First-principles data

A pair made of an interstitial H atom and Ga on a lattice site in Si (charge 0, Cs symmetry, local vibrational mode: the highest of 2, mainly a stretch of Si-H) was studied in HSE06 at r2SCAN's lattice (remark: rough, as the stretch pulls hard on its neighbours), where its harmonic mode frequency ω (64-site supercell, Brillouin zone sampled at one point) equals 2217 cm-1. A gain peak (mostly the rock of CH3 bonded to N; the lower in wavenumber of 2 such) in the infrared difference spectrum (after less before, reacting groups only, field normal to the surface, 20 cm-1 line width) of the step O-H* + SiMe2(NMe2)2 → O-SiMe(NMe2)2* + CH4 on amorphous SiO2 slab bearing 4.1 OH per square nanometer of surface (1.5 nm² cell) was studied in r2SCAN+rVV10 (remark: such values missed their lab check in r2SCAN+rVV10; one small patch, and a learned potential made the glass; the product may have lower forms), where its harmonic frequency equals 1154 cm-1.